compound	space group	system	method	cell parameter a [angstrom]	lattice parameter b [angstrom]	lattice parameter c [angstrom]	mass density [g/cm³]	mean nearest-neighbour (NN) spacing [angstrom]	minimum distance from Mo to its nearest neighbors [angstrom]
TaWMo4	Cmmm	-3% biaxial strain in the (010) plane	r2SCAN	4.353	9.756	4.351	13.45	2.702	2.687